| crystal | symmetry | functional | result |
|---|---|---|---|
| La₃Ag₃Au₂ | P6̄2m, no. 189 | r²SCAN | per-atom electron population of the occupied Au(5d) states 9.5; band center ε_5d − EF of occupied Au states -5.20 eV |
| La₃PdSi₃ | Imm2, no. 44 | r²SCAN | per-atom electron population of the occupied Si(3p) states 2.9; band center ε_3p − EF of occupied Si states -2.48 eV |
| Co₁₃Zn₃ | Amm2, no. 38 | r²SCAN | per-atom electron population of the occupied Co(3d) states 7.8; band center ε_3d − EF of occupied Co states -3.12 eV; per-atom electron population of the occupied Zn(3d) states 10; band center ε_3d − EF of occupied Zn states -7.73 eV |
| C₂H₆O₆Zn | P2₁/c, no. 14 | r2SCAN+rVV10 | per-atom electron population of the occupied Zn(3d) states 10; Zn 3d-band center vs. VBM (occupied states) -3.65 eV; per-atom electron population of the occupied H(1s) states 0.5; H 1s-band center vs. VBM (occupied states) -6.31 eV; per-atom electron population of the occupied C(2p) states 2.0; C 2p-band center vs. VBM (occupied states) -6.01 eV |
| BaAu₉Bi₂ | R3̄m, no. 166 | r²SCAN | per-atom electron population of the occupied Ba(5p) states 6.0; band center ε_5p − EF of occupied Ba states -13.70 eV; per-atom electron population of the occupied Au(5d) states 9.8; band center ε_5d − EF of occupied Au states -4.38 eV; per-atom electron population of the occupied Bi(6s) states 2.0; band center ε_6s − EF of occupied Bi states -10.85 eV |
| Na2ZnSiTe4 | I-42m | r2SCAN+rVV10 | per-atom electron population of the occupied Zn(3d) states 10; Zn 3d-band center vs. VBM (occupied states) -6.66 eV; per-atom electron population of the occupied Si(3p) states 2.5; per-atom electron population of the occupied Te(5s) states 1.8; Te 5s-band center vs. VBM (occupied states) -10.58 eV; per-atom electron population of the occupied Te(5p) states 4.7 |
| RhPdAgSn | F4̄3m, no. 216 | r²SCAN | per-atom electron population of the occupied Rh(4d) states 8.6; band center ε_4d − EF of occupied Rh states -2.20 eV; per-atom electron population of the occupied Pd(4d) states 9.4; band center ε_4d − EF of occupied Pd states -3.27 eV; per-atom electron population of the occupied Ag(4d) states 9.8; band center ε_4d − EF of occupied Ag states -4.91 eV |
| BiMoO₄F | P2₁/c, no. 14 | r²SCAN | per-atom electron population of the occupied O(2p) states 4.8; O 2p-band center vs. VBM (occupied states) -2.44 eV; per-atom electron population of the occupied F(2p) states 5.6; F 2p-band center vs. VBM (occupied states) -2.91 eV |
| Cd₃PtO₂(BO₃)₂ | C2/m, no. 12 | r²SCAN | per-atom electron population of the occupied O(2p) states 5.1; O 2p-band center vs. VBM (occupied states) -3.32 eV |
| VMn₅Si₂ | R3̄m, no. 166 | r²SCAN | per-atom electron population of the occupied V(3d) states 3.9; band center ε_3d − EF of occupied V states -2.68 eV; per-atom electron population of the occupied Mn(3d) states 6.0; band center ε_3d − EF of occupied Mn states -2.32 eV; per-atom electron population of the occupied Si(3p) states 3.1; band center ε_3p − EF of occupied Si states -4.62 eV |
| Sn₃(AsO₄)F₃ | R3, no. 146 | r²SCAN | per-atom electron population of the occupied As(4p) states 1.2; As 4p-band center vs. VBM (occupied states) -5.32 eV; per-atom electron population of the occupied O(2p) states 5.0; O 2p-band center vs. VBM (occupied states) -3.16 eV; per-atom electron population of the occupied F(2p) states 5.6; F 2p-band center vs. VBM (occupied states) -4.09 eV |
| ZnSiTeO₆ | P3̄1c, no. 163 | r²SCAN | per-atom electron population of the occupied Te(5p) states 1.3; Te 5p-band center vs. VBM (occupied states) -5.44 eV; per-atom electron population of the occupied O(2p) states 5.1; O 2p-band center vs. VBM (occupied states) -2.75 eV |